Computed values

| Compound | Case | Functional | Remark | +4/+2 transition energy with respect to the valence-band top of monoclinic HfO2 [eV] |
|---|---|---|---|---|
| near-interfacial V_O defect containing 2 added H atoms, m-HfO2(001) on a-SiO2 | a-SiO2 side of interface 1, d = 2.0 Å | HISS | one site in one model; the passivant doesn't stay bonded at the defect; the same calculation in HSE06 missed its lab check | 3.01 |